First-principles data

## Mo2WNb (space group F-43m)
GGA-PBEsol results
density of states within about 0.2 eV of the Fermi energy: 0.475 states/eV per atom
Fermi velocity averaged over the Fermi surface: 7.287 10⁵ m/s
Hill-averaged shear modulus GH: 117.8 GPa
E_VRH: 308.0 GPa
elastic stiffness coefficient c11: 470.6 GPa
elastic stiffness coefficient c12: 164.6 GPa

## NbMgI4 (space group R-3m), at the lattice parameters of MgVI4
PBEsol+SOC results
density of states within about 0.2 eV of the Fermi energy: 0.626 states/eV per atom

## Au3Cu (space group Pm-3m), -1% biaxial strain in the (110) plane
mBEEF results
remark: doubtful: the k-mesh, or the interpolation on it, may be too coarse
density of states within about 0.2 eV of the Fermi energy: 0.290 states/eV per atom
Fermi velocity averaged over the Fermi surface: 8.544 10⁵ m/s

## La2CaSiN (space group P4/mmm)
TM results
density of states within about 0.2 eV of the Fermi energy: 0.439 states/eV per atom

## PdMn7 (space group Im-3m)
HSEsol results
density of states within about 0.2 eV of the Fermi energy: 0.461 states/eV per atom
spin polarization P close to the Fermi level: -54.14 %
Hill-averaged shear modulus GH: 46.84 GPa
E_VRH: 118.7 GPa
elastic stiffness coefficient c11: 110.4 GPa
elastic stiffness coefficient c12: 71.98 GPa

## CuPd2 (space group I4/mmm)
BEEF-vdW results
density of states within about 0.2 eV of the Fermi energy: 1.265 states/eV per atom
Fermi velocity averaged over the Fermi surface: 2.896 10⁵ m/s

## BiVZr (space group I4/mmm)
r2SCAN+D3(BJ)-ATM results
density of states within about 0.2 eV of the Fermi energy: 0.449 states/eV per atom
spin polarization P close to the Fermi level: -37.21 %
largest local spin magnetic moment μ_spin: 0.886 μB

## Al5RhY (space group P4/mmm)
HSE06 hybrid DFT results
density of states within about 0.2 eV of the Fermi energy: 0.227 states/eV per atom